Simulation summary

## HfMnCoPt (space group Pmmm), ε<sub>biax</sub> = +0.5% in the (001) plane
GGA-PBEsol results
magnetic moment per atom: 0.95 Bohr magnetons per atom

## FeO<sub>2</sub>I (space group C2/m)
optPBE-vdW results
magnetic moment per atom: 0.00 Bohr magnetons per atom

## C10H24Cu2N4O8 (space group P-1)
r²SCAN+D4 results
remark: not the ground state
magnetic moment per atom: 0.04 Bohr magnetons per atom

## Mn<sub>2</sub>CoInN (space group P4/mmm)
GGA-PBEsol results
magnetic moment per atom: 0.67 Bohr magnetons per atom